Formula & Symmetry & Case & Method & Remark & Result \\
\hline
orthorhombic Pt$_4$CoPd & Pmmm & - & GAM & doubtful & mean atomic volume 15.2 A^3/atom \\
cubic ordered Cd$_{0.25}$Hg$_{0.75}$S & P$\bar{4}$3m & - & HSE06 hybrid DFT & - & mass per unit volume 6.765 g/cm3; mean nearest-neighbour (NN) spacing 2.555 Å; lattice parameter a 5.913 Å; mean distance between the cadmium site and the 4 closest atoms 2.550 Å \\
tetragonal AlPt$_6$Cr & P4/mmm & - & GGA-PBEsol & - & mass per unit volume 17.93 g/cm3; mean nearest-neighbour (NN) spacing 2.727 Å; lattice parameter a 3.866 Å; c-axis length 7.742 Å; mean distance between the aluminum site and the 12 closest atoms 2.742 Å \\
trigonal Mg$_2$Hg$_2$SeTe$_3$ & P3m1 & - & GGA-PBEsol & - & mean atomic volume 32.6 A^3/atom \\
Ca2MgCu4Ga3 & P-4m2 & - & BLYP & - & density of states within about 0.2 eV of the Fermi energy 0.479 states/eV per atom \\
HfO2 & Pbcn & +0.75% uniaxial strain along [001] & HSE06 hybrid DFT & - & first-shell Hf bond distance (max.) 2.146 Å; average strain perpendicular to the loading direction -0.204 % \\
monoclinic Sn$_6$PtNi$_3$Co$_2$ & Pm & - & r2SCAN-L & - & density of states within about 0.4 eV of the Fermi energy 0.424 states/eV per atom \\
monoclinic C$_{16}$H$_{11}$BrO & P2$_1$/c & under an applied pressure of 3 GPa & r2SCAN-L & doubtful & conduction-band effective mass 5.68 mₑ \\
Al3PAsSb & P3m1 & - & PET-OMAD-S+D3(BJ) (machine-learned potential) & - & Hill shear modulus 32.16 GPa; VRH-averaged elastic modulus E 83.52 GPa; elastic stiffness constant C$_{11}$ 115.2 GPa; elastic stiffness constant C$_{12}$ 47.91 GPa; elastic stiffness constant C$_{13}$ 40.83 GPa; elastic stiffness constant C$_{33}$ 132.8 GPa \\
C₇H₄BrNS & P2₁, #4 & at 3 gigapascals & rVV10 & - & directionally averaged hole effective mass (harmonic mean) 2.115 mₑ \\
Co2RuSi2 & R3m & - & PET-OMat-S (machine-learned potential) & - & mean atomic volume 11.8 A^3/atom \\
tetragonal Bi$_2$MgBa & I4/mmm & - & HISS & - & mean atomic volume 34.3 A^3/atom \\
trigonal V$_2$Ta$_2$NiCo$_6$ & P3m1 & -4.5% biaxial strain parallel to (0001), zero out-of-plane strain & HSEsol & - & density of states within about 0.4 eV of the Fermi energy 0.364 states/eV per atom \\
monoclinic Al$_2$FeSr & P2$_1$/m & - & PBEsol+DMFT & - & calculated band gap E$_g$ 0.00 eV \\
Pt5PdS12 & C2/m & - & rev-vdW-DF2 & - & mean atomic volume 19.2 A^3/atom \\
tetragonal Pt$_5$CrP & P4/mmm & - & DFT-LDA & - & E$_{form}$ -0.30 eV/atom \\